1. orthorhombic Si3C (Cmcm): Tersoff (force field) (remark: doubtful: it relaxed to a cell whose proportions differ from the given one's by over 8%) volume 14 Å³/atom
2. trigonal Nb9TaC5 (P3m1): MGGAC density of states within about 0.4 eV of the Fermi level 0.333 states/eV per atom